First-principles data

1. ordered LiCl0.75Br0.25(010) surface (space group C2/m), 3.6 Å thick: PBEsol conduction band minimum below the vacuum level 1.84 eV
2. Zr2ScN3 (space group Immm): PBEsol mean atomic volume 11.6 Å^3/atom
3. HfReSi (space group P-62m): PBEsol mean atomic volume 15.5 Å^3/atom
4. CuGa5Se8 (space group P-42m), neutral Ga vacancy defect (Vac(Ga)) (site 2 of 2), supercell size: 28 atoms, reference: pure elements: MACE-MPA-0 (machine-learned potential) E_f 2.68 eV
5. TiPBr (space group Pmmn), Sn substituting for Ti (Sn(Ti)), site fraction 1/8: rVV10 (remark: doubtful: the average over energy may be far from the value at the Fermi level itself, and can even change the other way) average DOS within approximately ±0.4 eV of the Fermi level 0.303 states/eV per atom
6. MoIr (space group P-6m2): PBEsol average DOS within approximately ±0.4 eV of the Fermi level 0.747 states/eV per atom
7. YScAl4N6 (space group Cm), neutral N vacancy (site 2 of 4), 36-atom cell: PBEsol mean radial shift ⟨Δr⟩ of the defect's first neighbours (negative if inward) -0.006 Å, largest displacement of a host atom 0.104 Å
8. VSe2 (space group P-3m1), sheet, 4 layers: r2SCAN (remark: not the ground state) net magnetic moment μ 0.34 μ_B/atom